DFT results

Formula, Symmetry, Case, Theory, Remark, Result
"2D SiGeSeTe sheet with the SnS prototype structure, Si and Te on the upper face and Ge and Se on the lower face", -, "with no polar displacement, on its own relaxed lattice", LDA, "not checked against measurements; the gap closes, so it's sensitive to the k-mesh", ΔE vs. the polar structure 20.61 meV per 4-atom cell
a Ge vacancy near the interface of HfO2 on Ge(001), -, "4.7 Å into the Ge from interface 1, the upper (001) face of Ge against HfO2, at a site bonded to 4 Ge", HSE06, one site in one model; one charge is only metastable; this method missed its lab check, "(+1/0) charge transition level above the VBM of amorphous HfO₂ 1.57 eV; E_c − E(+1/0), amorphous HfO₂ 3.98 eV"
cubic In₂O₃, -, "zirconium atom occupying an indium lattice site neighboring a nitrogen atom occupying an oxygen lattice site (Zr_In–N_O), ground-state configuration in each charge state", HSE06, not checked against measurements, "relaxation volume of the defect with charge 0 1.0 Å^3; min. slope of formation energy vs. (001) biaxial tensile strain across orientational variants of the defect, charge 0 -22 meV/%; max. slope of formation energy vs. (001) biaxial tensile strain across orientational variants of the defect, charge 0 -2 meV/%; dE_f/dε for uniaxial stress ∥ [110] (ε > 0 in tension, q = 0, min. over orientations) -15 meV/%; strain derivative of the defect formation energy for uniaxial stress along [110] (tensile strain positive), charge state 0, maximum over defect orientations 1 meV/%"
"single Hf atom adsorbed at an A-type, square-microfaceted step of Ag(111)", -, -, transition-state theory on RPBE with r2SCAN+rVV10's prefactor, "the same calculation in r2SCAN+rVV10 missed its lab check on barriers; the adatom is metastable, as it's lower once it enters or rearranges the surface; the prefactor is assumed, and may be tenfold off", "k_ex,down per path (T = 25 °C) 5.5e+09 s⁻¹; k_ex,down per path (T = 100 °C) 1.7e+10 s⁻¹; k_ex,down per path (T = 250 °C) 5.9e+10 s⁻¹"
Cu, Fm3̄m, "ordered alloy with Pt substituting for 1 of 16 Cu atoms, neutral Im-3m Cu₁₅Pt cell, [110] uniaxial tensile loading, all other stresses relaxed to zero", r2SCAN, -, true stress at 1% elongation 1.45 GPa; true stress at 2.5% elongation 3.21 GPa; true stress at 5% elongation 5.00 GPa; true stress at 6.2% elongation 5.38 GPa; true stress at 7.5% elongation 5.51 GPa; true stress at 8.8% elongation 5.30 GPa
HfC, Fm3̄m, "vacancy-mediated nickel diffusion, C-site substitutional–vacancy pair, vacancy also on the C site", r2SCAN, this method missed its lab check, Q at fixed vacancy concentration 3.01 eV
C2H5 adsorbed on Ir(111) precovered with 4.8 I per nm², -, 1.03 nm² cell, rev-vdW-DF2, this method missed its lab check on clean surfaces, "formation energy w.r.t. CH₄(g) + H₂(g) 1.24 eV; E_ads − E_ads(clean surface), positive if weaker 0.46 eV"
surface reaction Rh(acac)3(ads) → Rh(acac)2(ads) + acac(ads) on Rh(111) at an initial Al coverage of 11.4 nm⁻², -, "1.57 nm² cell, acac: acetylacetonate", optB88-vdW//rev-vdW-DF2, "the same calculation in rev-vdW-DF2 missed its lab check on clean surfaces' barriers; the surface itself rearranges; the layer has a lower arrangement that the search missed; the barrier may be far too high, as the path may not begin at the reactant's lowest pose; the search may have missed a lower arrangement of the layer; the path may rise further; only an estimate, as no saddle converged; further bonds break past the saddle", activation energy (E_a) relative to the adsorbed reactant state 3.10 eV
ZrHfO₄, Pc, "hydrogen in an interstitial position neighboring a tantalum atom occupying a hafnium lattice site (Hᵢ–Ta_Hf), polar orthorhombic phase, Hf and Zr in alternate (001) planes, charge +1, spin 1/2, about C1 symmetry, nucleus: O with 1 Ta at 2.05 Å, 1 Zr at 2.15 Å, 1 Hf at 2.17 Å and 1 H at 2.18 Å, 2.05 Å from the atom with the most spin", r2SCAN on HSE06 geometries, this charge is never the stable one; in a test radical the isotropic part was over 25% off the all-electron value, ¹⁷O A_iso -0.34 MHz; ¹⁷O anisotropic hfi parameter (A∥ − a)/2 -3.42 MHz
otherwise clean AlN(101̄0), -, "reaction In(CH3)2* → InCH3* + CH3* (decomposition of an adsorbed fragment; the group's CH3 moves to a surface Al atom that is three or more bonds from its site, and its In atom bonds to a surface N atom that is two bonds from its site) at two bonded surface atoms (Al-H and N-In(CH3)2), 1.23 nm² surface cell", rev-vdW-DF2//r2SCAN+rVV10, r2SCAN+rVV10 missed its lab check on barriers; the saddle may be that of another motion, "reaction barrier 0.10 eV; reverse activation barrier E_a,r 0.38 eV"
hydroxylated hexagonal La₂O₃(0001) surface at a coverage of 10.0 OH nm⁻², -, "surface O atom (bonded to 2 La, and to Al of the adsorbate; accepting an H bond from O; 0.4 Å below the adsorbate-free surface's top heavy atom) beside the adsorbed product of the step O-H* + O-AlMe2* → (O)2AlMe* + CH4 (earlier: AlMe3 monomer binds at O-H and loses Me as CH4), areal coverage of 0.83 per square nanometer", HSE06 ΔSCF on r2SCAN+rVV10 geometries, "its lab check passed, but had no case like this; one of several forms of this termination; the surface is metastable, as it has a lower form; the substrate's O line converged slowly; the product may have lower forms; a little less sure, as it converged slowly", O 1s BE shift from the substrate signal 0.51 eV
NH₂O⁻-induced splitting of SiH(GeH₃)₂-GeH₃ (SiGe model cluster) at its Si–Ge bond under aqueous conditions, -, "3 additional explicit water molecules, 1 M etchant, associative mechanism", ωB97M-V/SMD//B3LYP-D4, this method missed its lab check; ωB97M-V's barriers for Ge and SiGe are far above those from measured etch rates, in vacuo electronic energy contribution to the free energy of activation at 25 °C -44.7 kJ mol⁻¹; implicit solvation contribution to the free energy barrier at 25 °C 63.7 kJ mol⁻¹; contribution of the zero-point energy change to the free energy of activation at 25 °C -9.8 kJ mol⁻¹; thermal enthalpy contribution to the Gibbs free energy of activation at 25 °C 2.2 kJ mol⁻¹; −TΔS‡ at 25 °C 49.8 kJ mol⁻¹
Pd at the Σ9 (221)[1-10] symmetric tilt grain boundary in bcc Mo, -, "substituting for Mo 2.3 Å from the boundary plane, one solute atom per 0.89 nm²", r2SCAN, this method missed its lab check, segregation energy relative to a substitutional site in bulk Mo (negative = favorable segregation) -0.99 eV
the reaction AlCl4* → AlCl3* + Cl* on Al/Cu-terminated η2-CuAl(001) (axes b < c < a), -, -, harmonic transition-state theory on r2SCAN+rVV10//rev-vdW-DF2, the same calculation in rev-vdW-DF2 missed its lab check on barriers, "log10 of the forward rate constant in s⁻¹ at 200 °C 12.1; log10 of the forward rate constant in s⁻¹ at 300 °C 12.2; log10 of the forward rate constant in s⁻¹ at 400 °C 12.3; log10 of the site-normalized backward rate constant in s⁻¹ at unit coverages, 300 °C 8.4"
bare (0001)-oriented Ru, -, "band of the Ti-Cl stretch of Cl bonded to Ti (one mode per cell) at the reacting site before the step TiCl3* → TiCl2* + Cl* (earlier: TiCl4 dissociates at its bond to Cl), 1.0 nm² supercell", rev-vdW-DF2, such values missed their lab check in r2SCAN+rVV10, harm. freq. 436 cm-1
monoclinic HfO₂, -, "tellurium atom occupying an oxygen lattice site (Te_O), charge +1, spin 1/2, on the O site with 3 Hf at a mean 2.08 Å, about C1 symmetry, nucleus: O with 3 Hf at 2.04 to 2.29 Å, 2.63 Å from the atom with the most spin", PBEsol on HSE06 geometries, this charge is never the stable one, ¹⁷O A_iso -16.9 MHz; ¹⁷O anisotropic hfi parameter (A∥ − a)/2 -16.4 MHz; ¹⁷O quadrupole coupling constant -0.52 MHz; Voronoi atomic spin population ρ 0.109 electrons
B1 PbSe, -, aluminum atom occupying a lead lattice site (Al_Pb), r2SCAN+rVV10 with HSE06 band edges + a hydrogenic model with r2SCAN's band mass, "spin-orbit coupling matters here, and is left out; this method missed its lab check", transition level ε(+1/0) measured from the VBM 0.72 eV; transition level ε(+1/0) measured down from the CBM 0.00 eV
amorphous-phase Ga₂O₃, -, "Ga atom (neighbours O at 1.91, 1.91, 1.95, 1.96, 1.98 and 2.29 Å; nearest metal Ga at 2.88 Å; 2.48 Å from the defect) at interstitial H (charge +1; as a hydroxyl; nearest metals Ga at 2.4 Å, Ga at 2.5 Å, Ga at 2.5 Å, Ga at 2.6 Å and Ga at 3.0 Å)", r2SCAN ΔSCF, "not checked against measurements; a learned potential made the glass; without the cell's charged background, about 0.2 eV higher per unit of positive charge", ΔBE(Ga 2p) relative to the Ga mean in the defect-free film -0.21 eV
Nb₄N₃, I4/mmm, "boron in an interstitial position (Bᵢ), lowest-energy site, B coordinated by 6 Nb, B from B₂H₆ with H₂ released", PBEsol on rescaled r2SCAN geometries, not checked against measurements, heat of solution without zero-point correction -0.91 eV; ΔE_sol (with r2SCAN ZPE correction) -1.22 eV
Mn substituting for Al at the coincidence interface of Al3Sc(111) with Ta-terminated WC-type TaN(0001), -, "one solute atom per 0.87 nm², matched at 1:4 surface cells, rotated by 0°, TaN strained by -1.6% and -1.6%", RPBE, "the same calculation in r2SCAN missed its lab check; an idealized interface, with no sites tried inside the TaN; the conductor would break within itself first", "solute-induced change in the work of separation per solute atom in the Rice-Wang model, solute on the Al₃Sc side after fracture (negative = embrittling) -0.03 eV"
bare GaAs(110), -, "Cl atom (bonded to Cl) of intact adsorbed Cl2, coverage 0.74 per nm²", r2SCAN on r2SCAN+rVV10 geometries, "at best metastable, as a reacted form is lower; less sure, as electrons probably drifted into a level that the hole pulls down", "Q_Bader of Cl (final state, incl. core-hole charge) 0.10 e; gain in QTAIM electron population of the adsorbate due to the core hole (exaggerates the charge transfer) 0.74"
a-In–Ga–Zn–O with cation ratio In:Ga:Zn = 2:3:1, -, "In atom (bonded to 3 O and 1 H; to 4 O without the defect; 1.82 Å from the defect) at an O vacancy holding one H (charge +1; as H on metal; the missing O was bonded to 2 In and 1 Ga; nearest metals Ga at 1.9 Å, In at 1.9 Å, In at 2.5 Å, Ga at 2.9 Å and Zn at 3.0 Å)", r2SCAN, "not checked against measurements; a learned potential made the glass; without the cell's charged background, about 0.2 eV higher per unit of positive charge; with the core hole its sign may differ", "initial-state chemical shift of the In 1s binding energy from its mean in the defect-free film 0.71 eV; ΔE_B(In 1s, initial state) with respect to the same site in the defect-free cell 0.73 eV"
Si₂N₂O, Cmc2₁, "oxygen antisite on the nitrogen site neighboring a boron atom occupying a silicon lattice site (O_N–B_Si), ground-state configuration in each charge state", HSE06, the pair may not be bound; not checked against measurements, transition level ε(0/-2) measured from the VBM 5.69 eV; pressure coefficient of the energy separation from the VBM up to the (0/-2) level 25 meV/GPa; rate of change with pressure of E_C − E_T for the (0/-2) level 33 meV/GPa
wurtzite AlN with 8.33% Mg and 8.33% Hf on the cation sublattice, -, "(0001) film, biaxial strain ε = +2%, one Al₄₀Mg₄Hf₄N₄₈ quasirandom cell, lowest-lying unconstrained +P to −P path found, 48 f.u.", HSE06 on r2SCAN+rVV10 geometries, -, calculated bandgap energy (at the transition state) 3.78 eV